| compound | space group | system | method | net magnetic moment μ [μB/atom] |
|---|---|---|---|---|
| Pb₂RuSnO₆ | P4/mmm, no. 123 | - | PBE | 0.15 |
| FeAlF₅ | Immm, no. 71 | +2.25% [010] uniaxial strain, lateral dimensions fixed | vdW-DF2 | 0.57 |
| NiO | - | isolated sheet, uniaxially strained in-plane by +2.4%, normal to a shortest lattice vector, remaining dimensions unchanged | WC | 0.55 |
| Li₅Ni₃As₄O₁₆ | Pm, no. 6 | - | PBE+U | 0.18 |
| IrCoAl₂ | P4/mmm, no. 123 | uniaxial [100] strain of +2.4% | PBEsol | 0.04 |
| KMnHf₂F₁₁ | P-1, no. 2 | - | r2SCAN | 0.33 |
| CoNi2Al3 | P4/mmm | - | WC | 0.05 |
| Fe2Co3Ga | P4/mmm | -3% biaxial strain in the (100) plane | PBEsol | 1.57 |